## 4H-silicon carbide (P63mc), Ti_Si-O_i associate, 4H polytype, charge +1, Cs symmetry, atom: the defect's O, with 1 C, 1 Si and 1 Ti as neighbours
r2SCAN meta-GGA results
on-site force constant along the stiffest axis (all other atoms fixed): 48.4 eV/Å²
on-site IFC (intermediate axis, other atoms fixed): 21.5 eV/Å²
on-site force constant along the softest direction (all other atoms fixed): 4.27 eV/Å²